{"formula": "isolated slab with 6 metal-atom layers built from bulk P42/nmc Hf₀.₅Zr₀.₅O₂ in the (101) orientation", "case": "Miller indices w.r.t. a = 3.6, b = 3.6, c = 5.2 Å, alternating Hf/Zr planes, clean, 1 V_O and 1 Ba_Hf per 45 Å², dopants in the outermost cation plane", "xc": "r2SCAN on r2SCAN+rVV10 geometries", "remark": "the same calculation in r2SCAN+rVV10 missed its lab check; the doped film is only metastable; includes the doped film's leaving its phase with the dopants in the middle", "E_seg for Ba from the film centre, negative if favourable [eV per Ba]": -1.966}